Simulation summary

the reaction Ru(dmpd)2* → Ru(dmpd)* + dmpd* on Ru(0001), dmpd: 2,4-dimethylpentadienyl
functional: r²SCAN+rVV10//rev-vdW-DF2
remark: the same calculation in rev-vdW-DF2 missed its lab check; the saddle is mainly another motion than the bond's breaking; further bonds break past the saddle
activation energy from the adsorbed reactant: 0.92 eV
TS energy vs. gas-phase reactant: -0.61 eV

F-transfer step from adsorbed SiH2F to the Mo(321) surface, SiH2F* → SiH2* + F*
functional: r²SCAN+rVV10//rev-vdW-DF2
remark: the same calculation in rev-vdW-DF2 missed its lab check
activation energy from the adsorbed reactant: 0.77 eV

O-transfer step from adsorbed RhO2 to the Rh(211) surface, RhO2* → RhO* + O*
functional: rev-vdW-DF2
remark: this method missed its lab check
activation energy from the adsorbed reactant: 0.28 eV

H-transfer step from adsorbed CH3CHCH2 to the Ir(211) surface, CH3CHCH2* → CH2CHCH2* + H*
functional: rev-vdW-DF2
remark: this method missed its lab check
activation energy from the adsorbed reactant: 0.17 eV
TS energy vs. gas-phase reactant: -1.83 eV